Computed values

## NbWCo₂ intermetallic (P4/nmm)
DFT-r2SCAN results
E_form: 0.00 eV per atom